At the PET-OMAD-S (machine-learned potential) level, tetragonal Zn3TiRh4 (space group P4/mmm) shows an elastic constant C44 of 104.0 GPa, a Poisson's ratio (Hill average) of 0.320, a longitudinal speed of sound in a polycrystal of 5.400 km/s, a transverse speed of sound in a polycrystal of 2.779 km/s and an elastic Debye temperature of 390.8 K.